Sc4Ga2Al5 in P2/m, no. 10
functional: r2SCAN
R(450 nm): 54 %
R(550 nm): 53 %
R(633 nm): 52 %
R(650 nm): 52 %

elemental bismuth (Bi) in Cmcm, no. 63
functional: r²SCAN+rVV10
D(EF): 0.37 per eV per atom

Ca4Mg3In2 in P-3m1, no. 164
functional: r2SCAN
imaginary part of the interband dielectric function at 3 eV: 7.6
imaginary part of the interband dielectric function at 5 eV: 3.1

YNpGe2O8 in I-4m2
functional: r2SCAN
electron effective mass for density of states calculations: 3.9 m_e
300 K effective density of conduction-band states NC: 1.9e+20 cm^-3
spacing of the two lowest conduction bands in the spin channel of the CBM: 0.14 eV
separation between Ec↑ and Ec↓: 1.04 eV
effective mass of holes: 8.9 m_e
hole DOS effective mass: 8.8 m_e

BaVO3 in Pm-3m
functional: r2SCAN
average on-site plus induced spin moment μs per V: 1 μ_B

WMo2Se2S4 in P3m1
functional: r²SCAN+rVV10
main component Vzz of the EFG tensor at W: -14.0 ×10²¹ V/m²
ηQ(W): 0.00

Cs2DyTmSe4 in P2/m, no. 10
functional: r²SCAN+rVV10
volume per atom: 31.3 Å³ per atom

RbAu4In2 in I4/mcm, no. 140
functional: r2SCAN
Rb 4p PDOS per atom integrated over occupied states: 6.0
occupied Rb 4p band center relative to the Fermi level: -12.10 eV
Au 5d PDOS per atom integrated over occupied states: 9.7
occupied Au 5d band center relative to the Fermi level: -4.59 eV
In 5s PDOS per atom integrated over occupied states: 1.4
occupied In 5s band center relative to the Fermi level: -5.73 eV

Pt2AgGa in P4/mmm, no. 123
functional: r2SCAN
remark: metallic, and in good metals electrons carry most of the heat
carrier thermal conductivity at 300 K according to the Wiedemann–Franz law: 190 W m-1 K-1
Pugh's ductility index (B/G): 3.09
P-wave velocity VP: 4.07 km s⁻¹
transverse acoustic velocity: 1.93 km s⁻¹
Debye sound velocity vD: 2.18 km s⁻¹
Debye temp.: 260 K
theoretical minimum κL: 0.71 W m-1 K-1

YRu2Si2 in I4/mmm
functional: r2SCAN
imaginary part of the interband dielectric function at 3 eV: 10
imaginary part of the interband dielectric function at 5 eV: 9.4

Nb12Ga3Ge in Pmmm, no. 47
functional: r2SCAN
imaginary part of the interband dielectric function at 3 eV: 23
imaginary part of the interband dielectric function at 5 eV: 9.9

LaPd8Pt4 in I4/mmm, no. 139
functional: r2SCAN
bare plasma frequency ωpl: 3.83 eV
root-mean-square Fermi velocity: 3.09 ×10⁵ m/s
ρλ: 11.7 ×10⁻¹⁶ Ω m²
smallest principal plasma frequency: 3.29 eV
largest intraband plasma frequency: 4.73 eV
ρλ product along the best axis: 7.86 ×10⁻¹⁶ Ω m²

Ba4CaMg3 in Pmmm, no. 47
functional: r2SCAN
shear modulus: 8.4 GPa
Young's modulus: 21.1 GPa
transverse contraction ratio: 0.26
crystal density: 3.07 g/cm³
bulk modulus under hydrostatic loading: 14.7 GPa
universal elastic anisotropy (AU): 3.8

LaCrMoO6 in P-31c, no. 163
functional: r²SCAN + SOC
mL(Cr) with spins along the c direction: -0.028 μ_B
mL(Mo) with spins along the c direction: -0.007 μ_B
orbital magnetic moment of chromium with spins along [1 −1 0]: -0.026 μ_B
orbital magnetic moment of molybdenum with spins along [1 −1 0]: -0.004 μ_B

NaNi2CoO6 in C2/m, no. 12
functional: r²SCAN+U
size of the Ni NMR quadrupolar coupling CQ: 4.20 MHz
highest-frequency Ni NQR line: 2.17 MHz
main component Vzz of the EFG tensor at Co: 1.99 ×10²¹ V/m²
ηQ(Co): 0.47
size of the Co NMR quadrupolar coupling CQ: 20.2 MHz
highest-frequency Co NQR line: 4.23 MHz

VOF in Ama2
functional: r²SCAN+U
volume per atom: 11.0 Å³ per atom

Sr2Pd5Sb2 in P4/mmm, no. 123
functional: r2SCAN
⟨V_Bader⟩(Sr): 18.3 Å3
⟨V_Bader⟩(Pd): 22.2 Å3
⟨V_Bader⟩(Sb): 24.9 Å3

SrCo2Ga9 in P6/mmm, no. 191
functional: r2SCAN
dNN(Co–Ga): 2.26 Å
dNN(Sr–Ga): 3.44 Å

C16H13IOSe in P-1
functional: r²SCAN+rVV10
main component Vzz of the EFG tensor at O: 17.1 ×10²¹ V/m²
ηQ(O): 0.88
size of the O NMR quadrupolar coupling CQ: 10.6 MHz
highest-frequency O NQR line: 2.86 MHz
main component Vzz of the EFG tensor at Se: -59.9 ×10²¹ V/m²
ηQ(Se): 0.53

TiV4Mo in P21/m, no. 11
functional: r2SCAN
bare plasma frequency ωpl: 3.03 eV
root-mean-square Fermi velocity: 2.69 ×10⁵ m/s
ρλ: 16.0 ×10⁻¹⁶ Ω m²
smallest principal plasma frequency: 2.35 eV
largest intraband plasma frequency: 3.72 eV
ρλ product along the best axis: 10.1 ×10⁻¹⁶ Ω m²

Sr3Ni6Sb4P2 in Immm, no. 71
functional: r2SCAN
main component Vzz of the EFG tensor at Sb: 22.6 ×10²¹ V/m²
ηQ(Sb): 0.02
size of the Sb NMR quadrupolar coupling CQ: 296 MHz
highest-frequency Sb NQR line: 88.8 MHz
main component Vzz of the EFG tensor at P: 4.80 ×10²¹ V/m²
ηQ(P): 0.68

Rh6Ga5Al in Immm, no. 71
functional: r2SCAN
C_abs/V of a small sphere in water (400–700 nm): 15 μm²/μm³
C_abs/V of a small sphere in water (700–1350 nm): 7.8 μm²/μm³

HfAl2Ge in I4/mmm, no. 139
functional: r2SCAN
⟨V_Bader⟩(Hf): 15.6 Å3
⟨V_Bader⟩(Al): 15.4 Å3
⟨V_Bader⟩(Ge): 21.2 Å3

Al4Si in I4/m, no. 87
functional: r2SCAN
main component Vzz of the EFG tensor at Al: 0.43 ×10²¹ V/m²
ηQ(Al): 0.79
size of the Al NMR quadrupolar coupling CQ: 1.54 MHz
highest-frequency Al NQR line: 0.420 MHz
main component Vzz of the EFG tensor at Si: -0.44 ×10²¹ V/m²
ηQ(Si): 0.00

Dy7Ir2Te2 in Imm2, no. 44
functional: r2SCAN
R(450 nm): 36 %
R(550 nm): 40 %
R(633 nm): 45 %
R(650 nm): 46 %

Cs3BaCa2Cl9 in P-3m1
functional: HSE06
computed minimum direct energy gap: 6.55 eV
computed band gap including spin-orbit coupling: 6.44 eV

Ba2PdScO6 in Fm-3m, no. 225
functional: HSE06
maximum absolute site-projected moment within Pd spheres: 0.26 μ_B
maximum absolute site-projected moment within O spheres: 0.12 μ_B

Ba3Zn2Ga4 in P-6m2, no. 187
functional: r2SCAN
⟨V_Bader⟩(Ba): 30.3 Å3
⟨V_Bader⟩(Zn): 26.5 Å3
⟨V_Bader⟩(Ga): 28.6 Å3

Ba2PdHfO6 in Fm-3m
functional: r2SCAN
dNN(Pd–O): 2.02 Å
dNN(Hf–O): 2.07 Å
dNN(Ba–O): 2.89 Å

HfCu3 in Pmmn, no. 59
functional: r2SCAN
CIELAB lightness: 76
color coordinate a*: 2
CIE b*: 2
chroma C*: 3

ZrRh3Ga2 in P-3m1, no. 164
functional: r2SCAN
formation energy: -0.84 eV atom⁻¹

SrCa2Ge6 in P6/mmm
functional: r2SCAN
mean Bader charge on strontium atoms: 1.36 e
mean Bader charge on calcium atoms: 1.41 e
mean Bader charge on germanium atoms: -0.70 e